Simulation summary

Within r2SCAN, K2RuBr6 (space group C2/m, monoclinic) is found to have a largest atomic spin magnetic moment of 1.516 μB.
Within HSE06+D3, SbS2 (space group C2/m, monoclinic) is found to have a ρ of 4.235 g/cm³, an average nearest-neighbour interatomic distance of 2.313 angstrom, a unit-cell edge length a of 15.17 angstrom, a unit-cell parameter b of 3.892 angstrom, a lattice constant c of 11.82 angstrom and a conventional-cell β of 123.3 deg.
Within r2SCAN, PbGeSi7C (space group Pm, monoclinic) is found to have a Ge–neighbour distance averaged over the 4 closest atoms of 2.304 angstrom and a Pb–neighbour distance averaged over the 4 closest atoms of 2.534 angstrom.
Within optPBE-vdW, a ruthenium atom occupying a rhodium lattice site in RhCu2In (space group P4/mmm, tetragonal) (on 1 of 8 sublattice sites) is found to have a density of electronic states g(E) within roughly 0.4 eV on either side of the Fermi level of 0.323 states/eV per atom.
Within LDA, an arsenic atom occupying a sulfur lattice site (site 3 of 3) in TiPtS3Te (space group P3m1, trigonal) (As doping level: 8.33%) is found to have a density of electronic states g(E) within roughly 0.4 eV on either side of the Fermi level of 0.496 states/eV per atom.
Within r2SCAN, Ta4Nb5 (space group I4/mmm) is found to have a unit-cell edge length a of 9.916 angstrom, a lattice constant c of 3.300 angstrom, a ρ of 12.16 g/cm³, an average nearest-neighbour interatomic distance of 2.850 angstrom and a minimum nearest-neighbour distance of 2.849 angstrom.
A rhenium atom occupying a selenium lattice site in beta-InSe (Re doping level: 6.25%) was studied in r²SCAN+rVV10, where its total spin moment per cell equals 3 μB and its largest atomic spin magnetic moment equals 2.371 μB.
Within r2SCAN, a cadmium atom occupying an aluminum lattice site (site 1 of 3) in PtCuAl6 (space group Pmmm, orthorhombic) (on 1 of 24 sublattice sites) (remark: doubtful) is found to have an energy of substitution of 0.83 eV.